At the PET-OMat-S (machine-learned potential) level, La2PtGa [P4/mmm] shows a modulus of rigidity (Hill average) of 20.24 GPa, an E_VRH of 54.75 GPa, a C11 of 103.6 GPa, a C12 of 53.34 GPa, a C13 of 45.60 GPa and a C33 of 73.62 GPa.
According to MACE-MPA-0 (machine-learned potential), rhombohedral Cs2MgC2O6 [#166] has a modulus of rigidity (Hill average) of 14.42 GPa, an E_VRH of 35.38 GPa, a C11 of 99.53 GPa, a C12 of 40.70 GPa, a C13 of 12.16 GPa and a C33 of 6.49 GPa.
At the r2SCAN level, monoclinic Mg4S2SeTe [#8] shows a modulus of rigidity (Hill average) of 17.30 GPa, an E_VRH of 46.50 GPa, a Hill-averaged Poisson ratio of 0.344, a longitudinal wave velocity of the polycrystalline aggregate of 4.978 km/s and a vt (polycrystal) of 2.431 km/s.
According to SevenNet-0 (machine-learned potential), tetragonal Mg2CdZnO4 [#115] has a modulus of rigidity (Hill average) of 35.06 GPa, an E_VRH of 95.21 GPa, a C11 of 176.9 GPa, a C12 of 59.10 GPa, a C13 of 100.2 GPa and a C33 of 131.6 GPa.
At the SevenNet-l3i5 (machine-learned potential) level, rhombohedral Cd4SSe2Te [#160] shows a modulus of rigidity (Hill average) of 21.46 GPa, an E_VRH of 57.47 GPa, a C11 of 85.10 GPa, a C12 of 46.96 GPa, a C13 of 44.90 GPa and a C33 of 91.36 GPa.
According to PET-MAD-S 1.6 (machine-learned potential), rhombohedral Ga3AlBAs5 [#160] has a modulus of rigidity (Hill average) of 48.02 GPa, an E_VRH of 118.2 GPa, a C11 of 137.7 GPa, a C12 of 41.58 GPa, a C13 of 33.28 GPa and a C33 of 169.6 GPa.
According to PET-MAD-S 1.6 (machine-learned potential), CsKC8N6 [Cm] has a modulus of rigidity (Hill average) of 4.03 GPa, an E_VRH of 10.82 GPa, a highest Γ-point phonon frequency of the simulation cell of 2138 cm⁻¹, a Hill-averaged Poisson ratio of 0.340, a longitudinal wave velocity of the polycrystalline aggregate of 3.038 km/s and a vt (polycrystal) of 1.495 km/s.
At the PET-OMat-S+D3(BJ) (machine-learned potential) level, In2S2Se [R-3m] shows a modulus of rigidity (Hill average) of 23.15 GPa, an E_VRH of 58.17 GPa, a C11 of 113.3 GPa, a C12 of 38.16 GPa, a C13 of 18.79 GPa and a C33 of 38.22 GPa.
According to SevenNet-0 (machine-learned potential), hexagonal YAgAl [#189] has a modulus of rigidity (Hill average) of 17.43 GPa, an E_VRH of 48.40 GPa, a C11 of 93.12 GPa, a C12 of 56.17 GPa, a C13 of 64.20 GPa and a C33 of 96.12 GPa.
According to PET-OMat-S (machine-learned potential), orthorhombic Zr2NbMoN4 [#25] has a modulus of rigidity (Hill average) of 135.8 GPa, an E_VRH of 348.2 GPa, a Hill-averaged Poisson ratio of 0.282, a longitudinal wave velocity of the polycrystalline aggregate of 7.537 km/s, a vt (polycrystal) of 4.151 km/s and a Debye temperature derived from elastic moduli of 614.6 K.
According to PBEsol, monoclinic CdPb5Se6 [#12] has a modulus of rigidity (Hill average) of 25.67 GPa, an E_VRH of 66.57 GPa, a highest Γ-point phonon frequency of the simulation cell of 148.6 cm⁻¹, a mixing energy relative to PbSe and CdSe in the Fm-3m structure of 9.21 meV atom⁻¹, a Hill-averaged Poisson ratio of 0.296 and a longitudinal wave velocity of the polycrystalline aggregate of 3.292 km/s.
At the MACE-MPA-0 (machine-learned potential) level, Sn2GeSi7 [R3m] shows a modulus of rigidity (Hill average) of 33.67 GPa, an E_VRH of 87.88 GPa, a C11 of 120.9 GPa, a C12 of 51.01 GPa, a C13 of 47.06 GPa and a C33 of 145.0 GPa.
According to PBEsol, triclinic AgAuCd2Ga2Te6 [#1] (remark: doubtful: it relaxed to a cell whose proportions differ from the given one's by over 8%) has a modulus of rigidity (Hill average) of 16.39 GPa, an E_VRH of 44.08 GPa, a highest Γ-point phonon frequency of the simulation cell of 213.6 cm⁻¹, a mixing energy relative to AgCdGaTe3 and AuCdGaTe3 in the Cm structure of 0.439 meV atom⁻¹, a Hill-averaged Poisson ratio of 0.345 and a longitudinal wave velocity of the polycrystalline aggregate of 3.296 km/s.
According to SevenNet-l3i5 (machine-learned potential), trigonal BaOs2O6 [#162] has a modulus of rigidity (Hill average) of 28.86 GPa, an E_VRH of 77.58 GPa, a C11 of 179.4 GPa, a C12 of 115.4 GPa, a C13 of 44.19 GPa and a C33 of 81.61 GPa.
At the PET-MAD-S 1.6 (machine-learned potential) level, tetragonal SrAuZn2Sn [#107] shows a modulus of rigidity (Hill average) of 19.03 GPa, an E_VRH of 51.70 GPa, a C11 of 92.58 GPa, a C12 of 30.39 GPa, a C13 of 55.67 GPa and a C33 of 82.78 GPa.
According to MACE-MPA-0 (machine-learned potential), cubic ScPdAgZn [#216] has a modulus of rigidity (Hill average) of 15.25 GPa, an E_VRH of 43.33 GPa, a C11 of 93.02 GPa, a C12 of 89.46 GPa, a C44 of 42.66 GPa and a Hill-averaged Poisson ratio of 0.420.
At the SevenNet-l3i5 (machine-learned potential) level, tetragonal LiCo2P2 [#139] shows a modulus of rigidity (Hill average) of 55.74 GPa, an E_VRH of 146.1 GPa, a C11 of 185.8 GPa, a C12 of 80.35 GPa, a C13 of 90.23 GPa and a C33 of 288.4 GPa.
At the MACE-MPA-0 (machine-learned potential) level, tetragonal Mg4NbS5 [#87] shows a modulus of rigidity (Hill average) of 38.10 GPa, an E_VRH of 99.21 GPa, a C11 of 142.5 GPa, a C12 of 55.90 GPa, a C13 of 51.10 GPa and a C33 of 150.4 GPa.
At the PET-OMat-S (machine-learned potential) level, monoclinic Zr4Te3Se [#5] shows a modulus of rigidity (Hill average) of 59.75 GPa, an E_VRH of 150.3 GPa, a Hill-averaged Poisson ratio of 0.258, a longitudinal wave velocity of the polycrystalline aggregate of 4.990 km/s, a vt (polycrystal) of 2.851 km/s and a Debye temperature derived from elastic moduli of 330.0 K.
At the PET-OMAD-S (machine-learned potential) level, tetragonal TaAs [#109] (at p = 8 GPa) shows a modulus of rigidity (Hill average) of 100.4 GPa, an E_VRH of 260.5 GPa, a C11 of 335.3 GPa, a C12 of 194.9 GPa, a C13 of 157.3 GPa and a C33 of 268.7 GPa.
According to PBEsol, tetragonal Rb2NaIrCl6 [#87] has a modulus of rigidity (Hill average) of 7.06 GPa, an E_VRH of 19.30 GPa, a C11 of 37.44 GPa, a C12 of 18.88 GPa and a C13 of 17.30 GPa.
According to PET-OMAD-S (machine-learned potential), RuCu [P4/mmm] has a modulus of rigidity (Hill average) of 43.55 GPa, an E_VRH of 122.7 GPa, a C11 of 285.3 GPa, a C12 of 269.6 GPa, a C13 of 173.5 GPa and a C33 of 258.9 GPa.
According to PET-OMAD-S (machine-learned potential), CaAl2S4 [Cccm] has a modulus of rigidity (Hill average) of 24.33 GPa, an E_VRH of 60.74 GPa, a highest Γ-point phonon frequency of the simulation cell of 508.1 cm⁻¹, a Hill-averaged Poisson ratio of 0.248, a longitudinal wave velocity of the polycrystalline aggregate of 5.408 km/s and a vt (polycrystal) of 3.131 km/s.
At the MACE-MPA-0 (machine-learned potential) level, monoclinic Be2Pb2PAs3 [#5] shows a modulus of rigidity (Hill average) of 26.49 GPa, an E_VRH of 70.29 GPa, a highest Γ-point phonon frequency of the simulation cell of 560.6 cm⁻¹, a Hill-averaged Poisson ratio of 0.327, a longitudinal wave velocity of the polycrystalline aggregate of 4.062 km/s and a vt (polycrystal) of 2.060 km/s.
According to MACE-MPA-0 (machine-learned potential), Zr8AlIn [P4/m] has a modulus of rigidity (Hill average) of 35.73 GPa, an E_VRH of 95.31 GPa, a highest Γ-point phonon frequency of the simulation cell of 191.4 cm⁻¹, a mixing energy relative to Zr4Al and Zr4In in the I4/m structure of -5.725 meV atom⁻¹, a Hill-averaged Poisson ratio of 0.334 and a longitudinal wave velocity of the polycrystalline aggregate of 4.655 km/s.
According to PBEsol, calcite CaCO3 [#167] (at p = 5 GPa) has a modulus of rigidity (Hill average) of 33.81 GPa, an E_VRH of 91.49 GPa, a C11 of 190.1 GPa, a C12 of 90.39 GPa and a C13 of 83.83 GPa. In the lab, CaCO3 (R-3c) at ambient pressure shows a Young's modulus of 88.3 GPa (polycrystal, compacted powder, extrapolated to zero porosity, four-point beam bending). In the lab, CaCO3 (calcite, R-3c) at ambient pressure shows a shear modulus of 30.7 GPa, a C11 of 149.4 GPa, a C12 of 57.9 GPa and a C13 of 54.64 GPa (single crystal, 300 K).
According to SevenNet-0+D3(BJ) (machine-learned potential), Rb2CaMgF6 [Fm-3m] has a modulus of rigidity (Hill average) of 34.18 GPa, an E_VRH of 85.65 GPa, a C11 of 114.4 GPa, a C12 of 29.40 GPa, a C44 of 29.54 GPa and a Hill-averaged Poisson ratio of 0.253.
At the MACE-MPA-0 (machine-learned potential) level, monoclinic Ca2LaTaO6 [#12] shows a modulus of rigidity (Hill average) of 50.46 GPa, an E_VRH of 133.7 GPa, a Hill-averaged Poisson ratio of 0.325, a longitudinal wave velocity of the polycrystalline aggregate of 5.879 km/s, a vt (polycrystal) of 2.995 km/s and a Debye temperature derived from elastic moduli of 408.4 K.
At the PET-OMAD-S (machine-learned potential) level, monoclinic NbV2In3 [#12] shows a modulus of rigidity (Hill average) of 49.75 GPa, an E_VRH of 132.9 GPa, a Hill-averaged Poisson ratio of 0.336, a longitudinal wave velocity of the polycrystalline aggregate of 4.857 km/s, a vt (polycrystal) of 2.416 km/s and a Debye temperature derived from elastic moduli of 310.8 K.
According to PET-OMat-S (machine-learned potential), Ti6RuTe2 [P-62m] has a modulus of rigidity (Hill average) of 34.87 GPa, an E_VRH of 94.83 GPa, a C11 of 156.2 GPa, a C12 of 95.30 GPa, a C13 of 93.07 GPa and a C33 of 141.4 GPa.
At the PBEsol level, Al2SnO5 [Cmcm] shows a modulus of rigidity (Hill average) of 81.23 GPa, an E_VRH of 211.2 GPa, a Hill-averaged Poisson ratio of 0.300, a longitudinal wave velocity of the polycrystalline aggregate of 7.733 km/s and a vt (polycrystal) of 4.132 km/s.
According to PBEsol, trigonal Mg3Zn3S4Te2 [#156] has a modulus of rigidity (Hill average) of 17.87 GPa, an E_VRH of 48.30 GPa, a C11 of 81.62 GPa, a C12 of 40.49 GPa, a C13 of 34.66 GPa and a C33 of 106.8 GPa.